Task: estimate the DD-PBE0 on HSE06 geometries result for the H_i-Mn_Ga complex in GaN (gallium nitride) (charge 0, spin 5/2, about C3v symmetry, nucleus: Ga with 4 N at 1.90 to 1.96 Å, 3.28 Å from the atom with the most spin, mean of 6 alike).
Answer: ⁶⁹Ga quadrupole coupling constant -9.96 MHz and atomic spin population (Voronoi partitioning) 0.011 electrons

Task: estimate the DD-PBE0 on HSE06 geometries result for the Ge_Ga-Fe_Ga complex in β-gallium oxide (charge +1, spin 5/2, on the Ga site with 4 O at a mean 1.84 Å and the Ga site with 6 O at a mean 2.00 Å, about C1 symmetry, nucleus: Ga with 4 O at 1.83 to 1.86 Å, 3.28 Å from the atom with the most spin).
Answer: ⁶⁹Ga quadrupole coupling constant 14.0 MHz and atomic spin population (Voronoi partitioning) 0.006 electrons